DFT results

crystal  space group  system  functional  remark  result
AgSnBi  I4mm, no. 107  -  DFT (PBEsol)  -  atomic volume 24.4 A^3/atom
α-PbO2-type magnesium fluoride  -  magnesium-site silver, sublattice concentration 1/8  hybrid DFT (HSE06)  -  a-axis length 4.628 Å; b lattice parameter 5.612 Å; c lattice constant 5.195 Å; average distance from the dopant site to its 6 nearest neighbors 2.183 Å; relative change in volume per atom 4.256 %
TaMoSe3Te  Pmm2, no. 25  neutral molybdenum on the tantalum site (next to 6 Se), supercell size: 24 atoms, reference: pure elements  optB88-vdW  doubtful: the cell's symmetry or starting geometry may have kept it from a lower structure  defect formation enthalpy ΔHf 0.62 eV
PtCd2Ag2  Cm, no. 8  -  AM05  doubtful: it includes the strain energy of another functional's geometry  enthalpy of formation -0.12 eV atom⁻¹
Fr2SnI4  -  film, in (100) orientation,, about 12 Å thick, orientation given in the ordered crystal's axes, with bromine in place of the outermost iodine  HISS  -  VBM depth below vacuum 5.24 eV
Sr3NiAg  C2/m, no. 12  (110) slab, 12.0 Å thick film  hybrid DFT (HSE06)  -  calculated VBM–CBM gap 0.00 eV
ScCu2Zn10  P-1  neutral Cu vacancy, 26-atom cell  hybrid DFT (HSE06)  -  near-Fermi-level density of states (DOS, window half-width ≈ 0.4 eV) 0.314 states/eV per atom
Y3ZnGa2  P-3m1, no. 164  (10-10) slab, 4.3 Å thick film  DFT (r2SCAN)  -  calculated VBM–CBM gap 0.00 eV